DFT results

monoclinic LuFe4Cm3O12 (#6) | r²SCAN+U | nearest-neighbour bond length d(Fe–O): 1.99 Å | nearest-neighbour bond length d(Lu–O): 2.20 Å | nearest-neighbour distance d(Cm–O): 2.31 Å
Ag3MnSc3Se8 (R-3m) | r2SCAN | nearest-neighbour bond length d(Mn–Se): 2.56 Å | nearest-neighbour bond length d(Sc–Se): 2.69 Å | nearest-neighbour bond length d(Ag–Se): 2.86 Å
ReBe22 (Fd-3m) | r2SCAN | Be–Be nearest-neighbor distance: 2.03 Å | nearest-neighbour bond length d(Re–Be): 2.49 Å
Sr2LaPt4Ga3 (P-4m2) | r2SCAN | nearest-neighbour bond length d(Pt–Ga): 2.53 Å | nearest-neighbour bond length d(La–Pt): 2.85 Å | nearest-neighbour bond length d(Sr–Pt): 3.31 Å
hexagonal ZnBaSi (#187) | r2SCAN | nearest-neighbour bond length d(Zn–Si): 2.50 Å | nearest-neighbour bond length d(Ba–Zn): 3.51 Å
tetragonal Au12AgMg3 (#123) | r2SCAN | nearest-neighbour bond length d(Mg–Au): 2.87 Å | Au–Au nearest-neighbor distance: 2.89 Å | nearest-neighbour bond length d(Ag–Au): 2.91 Å
Ba2HfTiSe6 (R-3m) | r²SCAN+rVV10 | nearest-neighbour bond length d(Ti–Se): 2.50 Å | nearest-neighbour bond length d(Hf–Se): 2.59 Å | nearest-neighbour bond length d(Ba–Se): 3.58 Å
orthorhombic Co4Mg9Sc11 (#65) | r2SCAN | nearest-neighbour bond length d(Sc–Co): 2.64 Å | nearest-neighbour bond length d(Mg–Co): 2.72 Å | nearest-neighbour bond length d(Sc–Mg): 3.00 Å
rhombohedral PdBaO3 (#166) | r2SCAN | nearest-neighbour bond length d(Pd–O): 1.99 Å | nearest-neighbour bond length d(Ba–O): 2.88 Å
orthorhombic Al3Au2NiZr2Hf (#38) | r2SCAN | nearest-neighbour bond length d(Ni–Al): 2.56 Å | nearest-neighbour bond length d(Au–Al): 2.62 Å | nearest-neighbour bond length d(Hf–Ni): 2.66 Å | nearest-neighbour bond length d(Zr–Ni): 2.70 Å
tetragonal Al4RhNi15 (#123) | r2SCAN | nearest-neighbour bond length d(Ni–Al): 2.48 Å | Ni–Ni nearest-neighbor distance: 2.49 Å | nearest-neighbour bond length d(Ni–Rh): 2.50 Å
tetragonal Ga4AuAg (#123) | r2SCAN | nearest-neighbour bond length d(Au–Ga): 2.64 Å | nearest-neighbour bond length d(Ag–Ga): 2.65 Å
cubic Rh3Y2La2 (#199) | r2SCAN | nearest-neighbour bond length d(La–Rh): 2.76 Å | nearest-neighbour bond length d(Y–Rh): 2.89 Å
β-MoSi2 (P6222) | r2SCAN | Si–Si nearest-neighbor distance: 2.55 Å | nearest-neighbour bond length d(Mo–Si): 2.57 Å
orthorhombic Lu2BaSe4 (#62) | r²SCAN+rVV10 | nearest-neighbour bond length d(Lu–Se): 2.76 Å | nearest-neighbour bond length d(Ba–Se): 3.27 Å
tetragonal Fe3AsN (#140) | r2SCAN | nearest-neighbour bond length d(Fe–N): 2.00 Å | nearest-neighbour bond length d(Fe–As): 2.44 Å